NiPd12Zn3 (P4/mmm) by r²SCAN with spin–orbit coupling => orbital moment per Ni atom (M ∥ c) 0.074 Bohr magnetons, m_orb(Ni) for M ∥ a 0.097 Bohr magnetons
TaNb₂Mo₅ (I4/mmm, #139) by r²SCAN => L* value 80, CIELAB red-green coordinate a* 1, yellowness (b*) -2, C*ab 2
SrFe2O(BO3)2 (R32) by r²SCAN+U => B–O nearest-neighbor distance 1.37 angstrom, Fe–O nearest-neighbor distance 1.78 angstrom, Sr–O nearest-neighbor distance 2.54 angstrom
ZrW₂B₄ (Immm, #71) by r²SCAN => ⟨V_Bader⟩(Zr) 10.9 Å³, ⟨V_Bader⟩(W) 13.4 Å³, ⟨V_Bader⟩(B) 8.5 Å³
HgCd₂ (I4/mmm, #139) by r²SCAN => Hg 5d orbital occupancy per atom 10, mean energy of the filled mercury 5d states measured from the Fermi level -7.57 eV, Cd 4d orbital occupancy per atom 10, mean energy of the filled cadmium 4d states measured from the Fermi level -9.39 eV
NaAuF₅ (P1̄, #2) by r²SCAN => electron effective mass mn* (density of states) 13 m_e, effective density of states for electrons at room temperature 1.1e+21 cm^-3, energy of the next conduction band above the lowest one 0.05 eV, effective mass (holes) 28 m_e, hole DOS mass mdh 22 m_e, hole effective density of states (Nv) at room temperature 2.6e+21 cm^-3
Tl₂HgSn₃Cl₈ (R3m, #160) by r²SCAN+rVV10 => Vzz(Sn) -6.16 ×10²¹ V/m², quadrupole asymmetry parameter for tin 0.64
PdCl4 (C2/c) by r²SCAN+rVV10 => me* 3.40 m_e
Ca₂CoAuN (P4/mmm, #123) by r²SCAN => real part of the dielectric function at 633 nm -0.13, imaginary permittivity ε″ at 633 nm 13
Nb₂PdTe₄ (C2/m, #12) by r²SCAN => DOS at the Fermi level (SOC included) 0.58 per eV per atom
CaAgCuF₆ (P3̄1c, #163) by r²SCAN => hull distance 65 meV atom⁻¹, E_coh 3.99 eV atom⁻¹, crystal density 4.34 g/cc
GaNb₂Te₄ (P2₁/c, #14) by r²SCAN+rVV10 => formation energy from the elements -0.56 eV atom⁻¹
Pd₈BiTe₂ (C2/m, #12) by r²SCAN => DOS at the Fermi level (SOC included) 0.42 per eV per atom
KAgBiCl₅ (C2/c, #15) by r²SCAN+rVV10 shifted to the HSE06 gap => optical absorption edge at 1 μm⁻¹ (direct transitions only) 4.02 eV, calculated absorption onset energy minus bandgap 0.13 eV, optical absorption edge at 10 μm⁻¹ (direct transitions only) 4.37 eV, linear absorption coefficient (direct transitions, 589 nm) 0.00 per μm, photovoltaic efficiency limit of a 0.5 μm film from direct optical transitions 0.0 %
YZnAl2 (Cmcm) by r²SCAN => unscreened Drude plasma energy 3.10 eV, minimum unscreened plasma energy over polarizations 2.56 eV, ħω of the lowest plasmon 14.08 eV, percentage of solar radiation absorbed by an opaque slab 41 %, T_vis of a 10 nm film 16 %, width of the hyperbolic region 0.00 eV
Cd₃SeS₂ (Fdd2, #43) by r²SCAN+rVV10 => Vzz(Se) -1.01 ×10²¹ V/m², quadrupole asymmetry parameter for selenium 0.39
Ba₆IrPtAu₂ (R3, #146) by r²SCAN => Ba 5p orbital occupancy per atom 6.0, mean energy of the filled barium 5p states measured from the Fermi level -13.98 eV, Ir 5d orbital occupancy per atom 8.9, mean energy of the filled iridium 5d states measured from the Fermi level -1.64 eV, Pt 5d orbital occupancy per atom 9.6, mean energy of the filled platinum 5d states measured from the Fermi level -2.66 eV
LiMnAs (P4/nmm, #129) by r²SCAN => electron effective mass mn* (density of states) 1.2 m_e, effective density of states for electrons at room temperature 3.5e+19 cm^-3, energy separation to the next conduction band of the same spin 0.00 eV, effective mass (holes) 0.97 m_e, hole DOS mass mdh 2.3 m_e, hole effective density of states (Nv) at room temperature 8.6e+19 cm^-3
C3H8NO5P (P21/c) by r²SCAN+rVV10 => me* 10.00 m_e
Ac4IrBr5 (Immm) by r²SCAN+rVV10 => intraband plasma frequency 2.02 eV, rms band velocity at the Fermi level 3.81 ×10⁵ m/s, product of electrical resistivity ρ and carrier mean free path λ 50.2 ×10⁻¹⁶ Ω m², ħω_p,min 0.65 eV, Drude plasma energy (maximum over directions) 3.32 eV, resistivity–mean free path product along the best axis 19.1 ×10⁻¹⁶ Ω m²
TaVI₆ (P3̄1m, #162) by HSE06 => calculated Eg^dir 0.81 eV
LaInAl (P6̄m2, #187) by r²SCAN => L* value 73, CIELAB red-green coordinate a* 2, yellowness (b*) -1, C*ab 3
La₂WO₆ (P2₁/c, #14) by r²SCAN => La 5d orbital occupancy per atom 1.1, lanthanum 5d band centre (filled states only, valence band top at zero) -2.53 eV, La 4f orbital occupancy per atom 0.2, lanthanum 4f band centre (filled states only, valence band top at zero) -1.51 eV, W 5d orbital occupancy per atom 3.0, tungsten 5d band centre (filled states only, valence band top at zero) -3.97 eV
SnV₂Br₆ (C2/m, #12), 119Sn Mössbauer effect by r²SCAN+rVV10 => δ(Sn) relative to CaSnO₃ or SnO₂ 4.25 mm/s, ΔEQ(Sn) -0.34 mm/s, Vzz(Sn) 3.69 ×10²¹ V/m², quadrupole asymmetry parameter for tin 0.84
Ba₂Ge₂Bi (P4/mbm, #127) by r²SCAN+rVV10 => average partial charge on barium by Bader partitioning 1.20 e, average partial charge on germanium by Bader partitioning -0.93 e, average partial charge on bismuth by Bader partitioning -0.55 e
Sc₄Ni₂PdIn (R3̄m, #166) by r²SCAN => L* value 71, CIELAB red-green coordinate a* -4, yellowness (b*) 0.00, C*ab 4
C₁₂H₂₈N₆NiS₂ (P1̄, #2) by HSE06 => calculated Eg^dir 4.86 eV
Zr₃Ni₃Bi₄ (I4̄3d, #220) by r²SCAN => calculated SOC-corrected minimum direct gap 0.62 eV
LaAcCuO4 (I4mm) by r²SCAN => Néel temperature 244 K, mean-field critical temperature 454 K, Curie–Weiss θ -214 K, energy span of the magnon dispersion 485 meV, max. magnon speed 160 km/s
NASICON-type CsHf₂(PO₄)₃ by HSE06 => calculated energy gap 7.11 eV
PrSbO₄ (P2₁/c, #14) by r²SCAN => formation energy from the elements -2.52 eV atom⁻¹
Sc₅Co₂Au (I4/mcm, #140) by r²SCAN => calculated energy gap 0.00 eV